{"formula": "V3S", "sg": "I-42m", "xc": "DFT-r2SCAN", "closest V–S contact distance [angstrom]": 2.32}
{"formula": "O3-NaRhO2", "sg": "R-3m", "xc": "DFT-r2SCAN", "closest Rh–O contact distance [angstrom]": 2.07, "closest Na–O contact distance [angstrom]": 2.36}
{"formula": "monoclinic ZrPN₃", "sg": "C2/c", "xc": "DFT-r2SCAN", "closest P–N contact distance [angstrom]": 1.59, "closest Zr–N contact distance [angstrom]": 2.06}
{"formula": "NaGdSe2", "sg": "R-3m", "xc": "r2SCAN+rVV10", "closest Gd–Se contact distance [angstrom]": 2.89, "closest Na–Se contact distance [angstrom]": 3.01}
{"formula": "SrTaO3", "sg": "Pnma", "xc": "DFT-r2SCAN", "closest Ta–O contact distance [angstrom]": 2.02, "closest Sr–O contact distance [angstrom]": 2.69}
{"formula": "monoclinic Sr₂ZnBiN", "sg": "P2₁/m", "xc": "r2SCAN+rVV10", "closest Zn–N contact distance [angstrom]": 1.89, "closest Sr–N contact distance [angstrom]": 2.46, "closest Zn–Bi contact distance [angstrom]": 2.67}
{"formula": "4Hb-tantalum(IV) sulfide", "xc": "r2SCAN+rVV10", "closest Ta–S contact distance [angstrom]": 2.46}
{"formula": "trigonal RbFeMo₂O₈ (rubidium iron molybdate)", "sg": "P3̄m1", "xc": "r2SCAN+U", "closest Mo–O contact distance [angstrom]": 1.72, "closest Fe–O contact distance [angstrom]": 1.99, "closest Rb–O contact distance [angstrom]": 3.01}
{"formula": "Ba2YbBiO6", "sg": "R-3", "xc": "DFT-r2SCAN", "closest Bi–O contact distance [angstrom]": 2.10, "closest Yb–O contact distance [angstrom]": 2.19, "closest Ba–O contact distance [angstrom]": 2.79}
{"formula": "rhombohedral KSbO₃ (potassium metaantimonate)", "sg": "R3̄", "xc": "DFT-r2SCAN", "closest Sb–O contact distance [angstrom]": 2.00, "closest K–O contact distance [angstrom]": 2.59}
{"formula": "tetragonal Ba₂ZnGe₂OS₆", "sg": "P4̄2₁m", "xc": "DFT-r2SCAN", "closest Ge–O contact distance [angstrom]": 1.84, "closest Ge–S contact distance [angstrom]": 2.15, "closest Zn–S contact distance [angstrom]": 2.34, "closest Ba–O contact distance [angstrom]": 3.04}
{"formula": "chalcopyrite TlCuSe₂", "xc": "DFT-r2SCAN", "closest Cu–Se contact distance [angstrom]": 2.41, "closest Tl–Se contact distance [angstrom]": 2.72}
{"formula": "CaIn2As2", "sg": "R-3m", "xc": "r2SCAN+rVV10", "closest In–As contact distance [angstrom]": 2.69, "closest Ca–As contact distance [angstrom]": 3.01}
{"formula": "tetragonal Bi₃O₂Se₃", "sg": "I4/mmm", "xc": "r2SCAN+rVV10", "first-neighbor distance r(Se–Se) [angstrom]": 2.34, "closest Bi–O contact distance [angstrom]": 2.36, "closest Bi–Se contact distance [angstrom]": 2.64}
{"formula": "rhombohedral AuAlS₂", "sg": "R3̄m", "xc": "DFT-r2SCAN", "closest Au–S contact distance [angstrom]": 2.30, "closest Al–S contact distance [angstrom]": 2.41}
{"formula": "tetragonal Ag₂AlSbTe₄", "sg": "I4̄", "xc": "r2SCAN+rVV10", "closest Al–Te contact distance [angstrom]": 2.63, "closest Ag–Te contact distance [angstrom]": 2.77, "closest Sb–Te contact distance [angstrom]": 2.98}
{"formula": "trigonal BiAlTeO₆", "sg": "P312", "xc": "DFT-r2SCAN", "closest Al–O contact distance [angstrom]": 1.91, "closest Te–O contact distance [angstrom]": 1.93, "closest Bi–O contact distance [angstrom]": 2.39}
{"formula": "MgCdSe2", "sg": "R3m", "xc": "r2SCAN+rVV10", "closest Mg–Se contact distance [angstrom]": 2.56, "closest Cd–Se contact distance [angstrom]": 2.63}
{"formula": "hexagonal Cs₃V₂Br₉", "sg": "P6₃/mmc", "xc": "r2SCAN+U+rVV10", "closest V–Br contact distance [angstrom]": 2.47, "closest Cs–Br contact distance [angstrom]": 3.75}
{"formula": "hexagonal K₂ZrSi₃O₉", "sg": "P6₃/m", "xc": "DFT-r2SCAN", "closest Si–O contact distance [angstrom]": 1.60, "closest Zr–O contact distance [angstrom]": 2.09, "closest K–O contact distance [angstrom]": 2.81}
{"formula": "orthorhombic RhSe₂ (rhodium diselenide)", "sg": "Pnma", "xc": "DFT-r2SCAN", "closest Rh–Se contact distance [angstrom]": 2.43}
{"formula": "Sn(PO4)F", "sg": "Pnma", "xc": "DFT-r2SCAN", "closest P–O contact distance [angstrom]": 1.53, "closest Sn–O contact distance [angstrom]": 1.99, "closest Sn–F contact distance [angstrom]": 2.05}
{"formula": "monoclinic Ti₈Se₃", "sg": "C2/m", "xc": "DFT-r2SCAN", "closest Ti–Se contact distance [angstrom]": 2.54}
{"formula": "orthorhombic Sr₆Co(CN₂)₂N₃", "sg": "P2₁2₁2", "xc": "DFT-r2SCAN", "closest C–N contact distance [angstrom]": 1.23, "closest Co–N contact distance [angstrom]": 1.81, "closest Sr–N contact distance [angstrom]": 2.51}